First-principles data

a single Mo adatom on Cu(100) with Sb in a quarter of its top layer / transition-state theory on r2SCAN+rVV10 (remark: not checked against measurements; the search for paths was incomplete; a lower site may have been missed; the adatom is metastable, as it's lower once it enters or rearranges the surface; the added element's arrangement is assumed; the prefactor is assumed, and may be tenfold off; only a scale, as the barrier is under 3 kT) / rate constant k$_{ex}$(25 °C) per path for exchange with a surface atom: 6.2e+12 s⁻¹ / rate constant k$_{ex}$(100 °C) per path for exchange with a surface atom: 7.8e+12 s⁻¹ / rate constant k$_{ex}$(250 °C) per path for exchange with a surface atom: 1.1e+13 s⁻¹ / rate constant k$_{ex}$(400 °C) per path for exchange with a surface atom: 1.4e+13 s⁻¹